Relaxed structures from a DFT study of the gas-phase protolysis Co(tmeda)Cl2 + (CH3)2NNH2 → Co(CH3N(CH3)NH)(tmeda)Cl + HCl; tmeda: tetramethylethylenediamine

They can include metastable forms and fragments. Learned potentials proposed many of the starting structures.

The reactants' complex (8 C, 2 Cl, 1 Co, 24 H and 4 N atoms, quartet), relaxed in ωB97X-D3(BJ):
39
pbc="F F F"
Co -0.551 -0.041 0.318
C 0.846 0.43 -2.266
H 0.18 -0.338 -2.681
H 0.292 1.378 -2.247
H 1.741 0.532 -2.908
N 1.226 0.062 -0.89
C 1.913 -1.241 -0.896
H 2.81 -1.201 -1.541
H 1.234 -2.015 -1.271
H 2.196 -1.523 0.124
C 2.114 1.092 -0.311
H 3.15 0.945 -0.668
H 1.78 2.07 -0.682
C 2.067 1.071 1.207
H 2.825 1.77 1.614
H 2.309 0.065 1.578
N 0.722 1.41 1.688
C 0.446 2.841 1.505
H 1.193 3.451 2.051
H -0.557 3.067 1.885
H 0.449 3.117 0.445
C 0.604 1.108 3.121
H -0.432 1.285 3.442
H 1.277 1.757 3.716
H 0.844 0.056 3.304
Cl -0.119 -1.748 1.79
Cl -1.9 1.738 -0.246
C -3.12 -1.486 0.051
H -3.5 -0.475 0.248
H -2.808 -1.95 0.996
H -3.916 -2.097 -0.417
N -1.953 -1.391 -0.845
C -1.447 -2.736 -1.139
H -2.248 -3.365 -1.57
H -0.64 -2.659 -1.878
H -1.072 -3.191 -0.214
N -2.301 -0.786 -2.096
H -2.475 0.197 -1.894
H -3.176 -1.199 -2.423
